Formula & Symmetry & System & Functional & Result \\
\hline
Co(OH)Cl & P6₃mc & - & r2SCAN+U+rVV10 & hole mass (in the ab plane) 1.7 m_e \\
SrCaZn₄ & Imm2 & - & DFT (r2SCAN) & width of hyperbolic range 0.00 eV; mean interband ε2 from 800 to 2500 nm 39 \\
(NH4)2TiF5 & Pnma & - & r2SCAN+U+rVV10 & net magnetic moment 0.06 μB/atom \\
Pd3Au & Pmmn & - & DFT (r2SCAN) & states at the Fermi level per eV per atom of its element (Pd 4d) 1.31; states at the Fermi level per eV per atom of its element (Au 5d) 0.34 \\
CsPaSb₂ & R-3m & - & hybrid DFT (HSE06) & calculated least direct gap 1.56 eV; calculated band gap with spin-orbit coupling 1.12 eV; calculated least direct gap with spin-orbit coupling 1.47 eV \\
C10H6N6O3 & P-1 & - & r2SCAN+rVV10 & energy above hull 475 meV/atom; cohesive energy 5.08 eV/atom; density 1.65 g/cm³ \\
NbVSb₄ & Cm & - & DFT (r2SCAN) & field gradient Vzz (Nb) -5.47 ×10²¹ V/m²; field gradient's asymmetry (Nb) 0.33; quadrupole coupling size (Nb) 42.3 MHz; highest NQR line (Nb) 7.00 MHz; field gradient Vzz (V) -3.79 ×10²¹ V/m²; field gradient's asymmetry (V) 0.25 \\
Y₂MgBi & P4/mmm & - & r2SCAN+rVV10 & wavelength (dip in reflectance) 600 nm; reflectance (dip in reflectance) 49 % \\
Tl2HgNpCl6 & R3 & - & r2SCAN+rVV10 & electron density of states mass 18 m_e; effective density of conduction states at 300 K 2e+21 per cm³; distance to the next conduction band of its spin 0.01 eV; distance to the conduction bottom of the other spin 0.46 eV; hole mass 5.0 m_e; hole density of states mass 3.6 m_e \\
Ag(AsF₆)F & Pnma & - & DFT (r2SCAN) & density 3.98 g/cm³ \\
Sr2CuAu4Si3 & P-4m2 & - & DFT (r2SCAN) & absorption of a small sphere in water (400 to 700 nm) 20 μm²/μm³; absorption of a small sphere in water (700 to 1350 nm) 7.8 μm²/μm³ \\
Ni₂Ir & Immm & - & DFT (r2SCAN) & site moments (Ni) 0.86 μB; site moments (Ir) 0.82 μB \\
CaMg14NiO16 & Pmmm & - & r2SCAN+U shifted to the HSE06 gap & refractive index at long wavelengths 1.72; electronic permittivity 2.95; refractive index at 589 nm 1.73; birefringence at long wavelengths 0.015; birefringence at 589 nm 0.017; Abbe number 61 \\
SrNiF5 & P21/c & - & r2SCAN+U & formation energy -2.91 eV/atom \\
ErCu₃O₂(SeO₃)₂Cl francisite & - & - & r2SCAN shifted to the HSE06 gap & refractive index at long wavelengths 1.94; electronic permittivity 3.78; refractive index at 589 nm 1.99; birefringence at long wavelengths 0.067; birefringence at 589 nm 0.078; Abbe number 25 \\
NiRuIr2 & Pmmm & 193Ir Mössbauer spectrum & DFT (r2SCAN) & isomer shift against Ir metal (Ir) 0.77 mm/s \\
Mn₂NiAl & I-4m2 & - & DFT (r2SCAN) & absorption of a small sphere in water (400 to 700 nm) 11 μm²/μm³; absorption of a small sphere in water (700 to 1350 nm) 4.2 μm²/μm³ \\
RuPdPt₄ & P4/mmm & - & DFT (r2SCAN) & calculated band gap with spin-orbit coupling 0.00 eV \\
SrLa₂RhO₆ & P2₁/c & - & DFT (r2SCAN) & electron mass (at 7° from a) 11 m_e; electron mass (along b) 29 m_e; electron mass (at 7° from the normal to the ab plane) 32 m_e \\
GdSb2O4I & P4/mmm & - & DFT (r2SCAN) & nearest neighbours (Sb–O) 2.17 Å; nearest neighbours (Gd–O) 2.40 Å; nearest neighbours (Sb–I) 3.58 Å \\
Mg5ZrIr6 & Cmmm & - & DFT (r2SCAN) & reflectance (450 nm) 50 %; reflectance (550 nm) 53 %; reflectance (633 nm) 53 %; reflectance (650 nm) 52 % \\
Cu₂HgSiSe₄ & Pmn2₁ & - & DFT (r2SCAN) & elastic constant (C44) 21.1 GPa; elastic constant (C55) 22.7 GPa; elastic constant (C66) 24.2 GPa \\
Cs₂PbCu₂Br₆ & C2/m & - & r2SCAN+rVV10 shifted to the HSE06 gap & refractive index at 589 nm (at 3° from c) 2.04; refractive index at 589 nm (along b) 2.06; refractive index at 589 nm (nearly perpendicular to the bc plane) 2.14 \\
TaWAl₂ & Pm & - & DFT (r2SCAN) & calculated band gap 0.00 eV \\